Simulation summary

At the DFT-r2SCAN level, the Cl_Se-Li_Zn complex in sphalerite ZnSe (q = 0, C3v) shows a Li–Cl bond length at the defect (64-site supercell, single k-point) of 2.455 Å and a net integrated spin magnetization of 0 μ_B.